Computed values

With RPBE + harmonic transition-state theory on rescaled rev-vdW-DF2 geometries and vibrations, we obtain for diffusion of subsurface F toward the Si-terminated PtSi(011) surface (axes b < a < c, 1.3 F atoms/nm², from its most stable site up to 2.37 Å deep to that on the surface) (remark: not checked against measurements; the saddle leads to a state with a displaced host atom) a decimal logarithm of the rate constant k in reciprocal seconds at 200 °C of -0.2, a decimal logarithm of the rate constant k in reciprocal seconds at 300 °C of 2.0 and a decimal logarithm of the rate constant k in reciprocal seconds at 400 °C of 3.6.

With BEEF-vdW + harmonic transition-state theory on rescaled rev-vdW-DF2 geometries and vibrations, we obtain for nitrogen diffusion from below toward the Ru(10-10) surface (the most weakly bound atom of an adsorbed layer of 4.3 N atoms/nm² (3 per cell), with the others left on the surface, from its most stable site 2.15 to 4.3 Å deep to that up to 2.15 Å deep) (remark: not checked against measurements) a decimal logarithm of the rate constant k in reciprocal seconds at 200 °C of -0.2, a decimal logarithm of the rate constant k in reciprocal seconds at 300 °C of 2.1 and a decimal logarithm of the rate constant k in reciprocal seconds at 400 °C of 3.7.